With WC, we obtain for Si$_{6}$CSn$_{4}$Ge (P1) (remark: doubtful: it includes the strain energy of another functional's geometry) an E$_{mix}$ (ref. Si$_{6}$CGe$_{5}$ and Si$_{6}$CSn$_{5}$, both C2) of 20.98 meV atom⁻¹. With r2SCAN+D3(BJ), we obtain for the V$_{\mathrm{Se}}^{0}$ defect (site 7 of 7) in Hf$_{4}$Se$_{7}$Te (P3m1) (36-atom supercell, elemental reference states) an energy of formation of 4.19 eV. With SCAN+rVV10, we obtain for the (001) surface plane of RbTlAu$_{2}$I$_{4}$ (I222) (8.7-Å-thick slab) (remark: doubtful: the result may owe much to the strain of another method's geometry) a valence band maximum below the vacuum level of 6.20 eV. With TASK, we obtain for the Pb$_{\mathrm{Sb}}$ defect in BaAgSbSe$_{3}$ (P2$_{1}$/m) (1 out of 4) a calculated maximum bandgap in the neighbourhood of the Fermi energy of 1.603 eV and a calculated E$_{LUMO}$ − E$_{HOMO}$ of 0.000 eV. Calculations on a sheet of WSTe (Pmma) (3 layers) with PET-OMAD-S+D3(BJ) (machine-learned potential) yield a cleaving energy of 0.96 J/m^2. Calculations on a neutral O vacancy (site 1 of 3) in HfSn3O8 (Immm) (24-atom cell) with HISS yield a calculated maximum bandgap in the neighbourhood of the Fermi energy of 1.660 eV and a calculated E$_{LUMO}$ − E$_{HOMO}$ of 1.660 eV. Calculations on iron(III) titanate (C2/c) with DFT (PBEsol) yield a maximum local spin moment of 3.390 Bohr magnetons. Calculations on Co$_{2}$Pt$_{2}$Ni$_{5}$ (C2/m) with DFT (PBEsol) yield an electronic density of states near the Fermi level (within about 0.2 eV) of 1.246 states/eV per atom, a degree of spin polarisation around E$_{F}$ of -69.09 %, a Hill shear modulus of 109.5 GPa, an aggregate Young's modulus Y (VRH) of 285.3 GPa, a maximum local spin moment of 1.832 Bohr magnetons and a Poisson's ratio from the Hill-averaged bulk and shear moduli of 0.303.